First-principles data

Crystal & Symmetry & System & Method & Remark & Result \\
\hline
Ni2SeS & P-6m2 & +5.4% shear strain between [1-100] and [0001] & GGA-PBE & - & mean Fermi velocity ⟨v$_{F}$⟩ 3.635 10⁵ m/s; strain energy E$_{s}$ 0.154 meV atom⁻¹; shear stress 0.112 GPa \\
Ni-Cu compound NiCu & P-6m2, #187 & - & r2SCAN meta-GGA & - & mean Fermi velocity ⟨v$_{F}$⟩ 3.741 10⁵ m/s \\
Al & Im-3m, #229 & - & LAK & doubtful & mean Fermi velocity ⟨v$_{F}$⟩ 16.47 10⁵ m/s \\
Ni-Ag compound NiAg & R-3m, #166 & +1.5% uniaxial strain along [0001] & GGA-PBE & - & mean Fermi velocity ⟨v$_{F}$⟩ 3.137 10⁵ m/s; strain energy E$_{s}$ 1.840 meV atom⁻¹; σ$_{uniaxial}$ (tensile > 0) 2.632 GPa \\